Calculated properties

Within LAK on r²SCAN geometries, an O atom (bonded to 1 In and 2 Ga; 2.68 Å from the defect) at an O vacancy (charge +2; the missing O was bonded to 1 In and 2 Ga; nearest metals Ga at 2.1 Å, Ga at 2.3 Å, Ga at 2.5 Å, In at 2.9 Å and Ga at 2.9 Å) in non-crystalline In–Ga–Zn oxide with [In]:[Ga]:[Zn] = 1:4:1 (remark: such values missed their lab check; a learned potential made the glass) is found to have a ¹⁷O quadrupolar coupling constant C_Q of 5.34 MHz.
Within PBEsol, Pb segregated at the Σ5 (210)[001] symmetric tilt grain boundary in fcc Cu (Γ = 1/0.86 atoms/nm²) (remark: only its sign in r2SCAN was checked against measurements) is found to have a change in Griffith work of interfacial separation per solute atom (Rice-Wang, negative if embrittling), solute at the energetically preferred site on either fracture surface of -1.42 eV.
Within ωB97M-V//PBE0-D3(BJ), the gas-phase reaction Al(CH3CH(CH2)CH3)I2 → Al(CH3)I2 + CH3CHCH2 (remark: not checked against measurements) is found to have a heat of reaction, ΔH, at 298 K of 81.9 kJ/mol.
an isolated Cr atom on suspended single-layer h-BN containing a hexavacancy whose 6 edge atoms are each passivated by one H was studied in HSE06+rVV10 on r²SCAN+rVV10 geometries (remark: the same calculation in r2SCAN+rVV10 missed its lab check), where its binding energy at the most stable site, relative to the free atom (positive = bound) equals 0.23 eV, its ETS (through-sheet penetration, free atom = 0) equals 0.96 eV, its lowest-energy-site energy with respect to an adatom on the pristine monolayer equals -0.04 eV and its energy relative to an adatom on the pristine sheet at the transition state for passing through equals 1.15 eV.
Within PBEsol (partly with r²SCAN force constants) + T-matrix and Boltzmann transport, a Nb_Zn center in zinc indium gallium oxide ZnInGaO4 (R3m, #160) (ordered cell, defect charge +3, defect density 1e20 cm⁻³, scattering by free carriers not included) (remark: the same calculation in r2SCAN missed its lab check on dopants that give free carriers; the defect's scattering is probably a little low; the real, disordered material conducts heat much less well) is found to have an average inverse phonon lifetime due to defects at 0.5 THz of 0.094 ns⁻¹, an average inverse phonon lifetime due to defects at 1 THz of 1.7 ns⁻¹, an average inverse phonon lifetime due to defects at 1.5 THz of 14 ns⁻¹, an average inverse phonon lifetime due to defects at 2 THz of 160 ns⁻¹, an average inverse phonon lifetime due to defects at 3 THz of 57 ns⁻¹ and an average inverse phonon lifetime due to defects at 4 THz of 90 ns⁻¹.
Vacancy-assisted aluminum migration in niobium nitride NbN (P-6m2, #187) (on the Nb sublattice, in a pair with one Nb vacancy) was studied in PBEsol on r²SCAN geometries (remark: not checked against measurements), where its binding energy of the solute–vacancy pair (positive values mean binding) equals 0.44 eV.
Within B2GP-PLYP-D3(BJ)//ωB97X-D3(BJ), the gas-phase DEA reaction BeCl2 + e⁻ → BeCl + Cl⁻ (remark: not checked against measurements) is found to have a thermodynamic threshold energy at 0 K of 1.94 eV.
the transition state of the gas-phase reaction HN(CH3)2 + Si(OH)3(Si(OH)3) → SiH(OH)3 + Si(OH)3(N(CH3)2) (singlet path, step 1 of 2; second reactant: a molecular model of an oxygen vacancy, which is an Si-Si bond; surface modeled: silica) was studied in ωB97X-D3(BJ), where its H-N bond length (bond that breaks during the reaction) equals 1.03 Å, its Mayer bond order of the reaction's scissile H–N bond equals 0.88, its internuclear distance R(Si-Si) of the bond that undergoes scission equals 3.00 Å, its Mayer index for the Si–Si bond that undergoes scission equals 0.47, its H–Si distance (bond formed in the reaction) equals 2.51 Å and its Mayer bond order of the H–Si bond formed in the reaction equals 0.00.
Within a collision-limit estimate on PBE0-D3(BJ), the gas-phase reaction Ru(CO)4(CNMe) → Ru(CO)4 + CNMe (CNMe: methyl isocyanide) (remark: not checked against measurements) is found to have an upper-bound log10 k(p→∞) at 200 °C, with k in s⁻¹ of -0.7, an upper-bound log10 k(p→∞) at 300 °C, with k in s⁻¹ of 2.6 and an upper-bound log10 k(p→∞) at 400 °C, with k in s⁻¹ of 4.9.
one Rh atom on free-standing monolayer 1H-MoSe2 with O in place of one Se of the upper face (where it lands from above, in a periodic sheet of 81 atoms) was studied in r²SCAN+rVV10, where its highest occupied level relative to vacuum on the atom side equals -4.83 eV and its bottom empty electronic level, measured from the vacuum level on the side where the atom sits equals -4.17 eV.
Mn on Y's site in YAl3N4 (Cm) (an ordered alloy, with the pure elements as reservoirs) was studied in rev-vdW-DF2 with HSE06 band edges (remark: not checked against measurements), where its defect formation energy E^f for a mid-gap Fermi level equals 1.61 eV and its equilibrium charge state for a mid-gap Fermi level equals 1 e.
Within r²SCAN+rVV10, the reaction Zn* + 2 F* + 2 SiBr4(g) → Zn vacancy + ZnBr2(g) + 2 SiFBr3(g) at a top Zn atom (originally bonded to 4 F and 1 O) on fluorinated hexagonal wurtzite (P6_3mc) ZnO(10-10) with 11.9 F/nm² (1.34 nm^2 surface supercell) (remark: this method missed its lab check on which materials etch; the surface is metastable, as it has a lower form) is found to have an overall reaction energy per removed atom of 0.01 eV.
Within ωB97M-V/SMD//B3LYP-D4, the aqueous Si(OSiH3)F2-OSiH3 + HF reaction (Si–O cleavage, SiO2 cluster model) (4 additional explicit H₂O, etchant at 1 mol L⁻¹, associative reaction path) (remark: this method missed its lab check; the change with temperature is unreliable) is found to have a free energy of activation ΔG_act (80 °C, max. rise from reactants or any prior minimum) of 53.9 kJ/mol and a log10 of the Eyring rate constant per bond (s⁻¹) at 80 °C and 1 M etchant of 4.9.
A free-standing 1.73 nm diameter [111] nanowire of Nb (Im-3m) (37 atoms per repeat) was studied in r2SCAN (remark: magnetic here, unlike the bulk, perhaps spuriously; functionals differ widely on its moments; its moments gain little, and may vanish with more k-points; another spin state competes), where its maximum atomic magnetic moment equals 0.14 μ_B, its minimum local magnetic moment (negative if antiparallel to the largest) equals -0.10 μ_B and its net total of the atom-resolved magnetic moments (37-atom cell) equals 0.02 μ_B.
SF4/NiSi(010), clean surface, Pnma setting (b shortest) (associative (non-dissociative) adsorption at 0.89 nm⁻²) was studied in r²SCAN+rVV10 (remark: not checked against measurements; the thin slab distorts; the surface is metastable, as it has a lower form; at best metastable, as a reacted form is lower in r2SCAN+rVV10), where its adsorption energy E_ads (negative = exothermic) equals -1.37 eV.
the aqueous equilibrium [TeOF5]⁻ + HF ⇌ [TeF6(OH)]⁻ was studied in PBE0-D3(BJ)/SMD//B3LYP-D4 with no outer waters (remark: not checked against measurements, and ωB97M-V/SMD's mean absolute error on binding constants is 8.1 log units), where its log K value for the reaction at 25 °C equals -11.9.
the deposition of WSi2(s) from W(C6H6)2(g) and 2 SiH3N(CH3)2(g), releasing 2 CH3NCH2(g), 6 C2H2(g) and 4 H2(g) was studied in RPBE//rev-vdW-DF2 (remark: this method missed its lab check, putting depositions too far uphill), where its reaction energy (electronic) equals 11.77 eV, its ΔG at 200 °C with each gas at 1 bar equals 4.30 eV, its ΔG at 300 °C with each gas at 1 bar equals 2.94 eV and its ΔG at 400 °C with each gas at 1 bar equals 1.58 eV.
CH3NC(CH2)NCH3* → CH3NCCH2* + CH3N* on Si-terminated IrSi(011) (b < a < c) was studied in optB88-vdW//rev-vdW-DF2 (remark: not checked against measurements), where its ΔE of reaction with adsorbates at infinite separation equals 0.34 eV.
Within r2SCAN, S occupying Al sites at the coincidence-lattice interface of RuAl(110) against Ta-terminated TaN(0001) (WC structure) (1 solute per 1.51 nm², 6:10 surface unit cell match, twist angle 24.7°, TaN strain 1.6% and -0.5%) (remark: this method missed its lab check; an idealized interface, with no sites tried inside the TaN; the host has moments that may be an artifact; may not be fully relaxed; the conductor would break within itself first) is found to have a Rice-Wang change in cleavage work per impurity atom (negative when embrittling), impurity left on the TaN side of the cleaved interface of -1.04 eV and a change in Griffith work of interfacial separation due to the solute, per unit area, solute on the TaN free surface after cleavage of -0.11 J/m2.
SiH3SiH2 on Si-terminated tetragonal MoSi2(112) with 16.9 preadsorbed Si atoms/nm² (cell cross-section 1.24 nm^2) was studied in rev-vdW-DF2 (remark: the surface itself rearranges; the layer rearranges into a lower form than its reference; the layer has a lower arrangement that the search missed), where its shortest bond from adsorbate Si to surface Si equals 2.36 Å, its length of the longest Si-H bond within the adsorbed species equals 1.50 Å and its intramolecular Si–Si bond length of the adsorbed species equals 2.36 Å.
Within rev-vdW-DF2, the reaction Rh(EtCp)(CO)2* + H* → Rh(CO)2* + EtCpH* on Rh(111) (EtCpH: 1-ethylcyclopentadiene) (remark: this method missed its lab check; the path may rise further; only an estimate, as no saddle converged) is found to have an E_act vs. separately adsorbed reactants of 1.11 eV.
A V_Y center in cubic Y2O3 (charge -2, spin 1/2, on the Y site with 6 O at a mean 2.28 Å, about C1 symmetry, nucleus: Y with 6 O at 2.24 to 2.30 Å, 4.37 Å from the atom with the most spin) was studied in HSE06 (remark: this charge is never the stable one; the isotropic part lacks core polarization), where its isotropic part of the ⁸⁹Y hyperfine tensor equals -1.15 MHz and its anisotropic ⁸⁹Y hyperfine parameter b (A∥ = a + 2b) equals -0.26 MHz.
Mo(CO)6 adsorbate on a clean TiSi2(001) substrate (C54 phase) (associative (non-dissociative) adsorption at 0.64 nm⁻²) was studied in r²SCAN+rVV10 (remark: the thin slab distorts; the surface is metastable, as it has a lower form; at best metastable, as a reacted form is lower in r2SCAN+rVV10), where its E_def(surface) equals 0.81 eV, its adsorbate deformation energy equals 8.31 eV, its E_int between the deformed adsorbate and surface equals -12.49 eV and its non-local dispersion part of the adsorption energy equals -0.80 eV.
interstitial-type O defect near the boundary of non-crystalline HfO2 on non-crystalline InGaZn4O7 (interface #1, 7.1 Å into a-InGaZn4O7, bonds: In ×1, O ×1, Zn ×1 for charge 0 and Ga ×1, In ×1, Zn ×1 for charge -2) was studied in HSE06 (remark: one site in one model; the glass itself may hold the carrier; the defect moves or rebonds away from this site; not converged with the cell's size; this method missed its lab check), where its Et − Ev (0/-2), a-InGaZn4O7 equals 1.72 eV, its energy from the 0/-2 transition level up to the amorphous InGaZn4O7 CBM equals 0.76 eV, its Et − Ev (0/-2), a-HfO2 equals 1.40 eV and its energy from the 0/-2 transition level up to the amorphous HfO2 CBM equals 4.15 eV.